formula, symmetry, system, method, remark, formation energy E_f [eV]
Ga6PAs5, "P-4m2, No. 115", "neutral Ga vacancy (site 2 of 3), relative to the pure elements, supercell of 24 atoms", hybrid DFT (HSE06), doubtful: it includes the strain energy of another functional's geometry, 4.21
Ni3O4, "Cmmm, No. 65", "neutral O vacancy (5-fold site), 28-atom supercell, O-rich conditions", DFT (r2SCAN), "doubtful: the cells may be in different spin or electronic states, so their differences needn't come from the stated change", -3.28
Al3InAu4Ca2, "P-4m2, No. 115", "neutral interstitial Ca, relative to the pure elements, supercell of 30 atoms", r²SCAN+SOC, doubtful: it includes the strain energy of another functional's geometry, 2.06
Hf3AlCN, P-3m1, "neutral Hf vacancy (next to 6 C), 48-atom cell, from the pure elements", DFT-PBEsol, -, 7.99